Computed values

Within PBEsol, AuBe5-type UNi$_5$ (+1% equibiaxial strain in (001)) (remark: without LO-TO splitting) is found to have a highest Γ-point phonon frequency of 408 1/cm. trigonal Fe$_8$PtNi [No. 156] was studied in PET-OMat-S (machine-learned potential), where its formation enthalpy equals 0.07 eV per atom.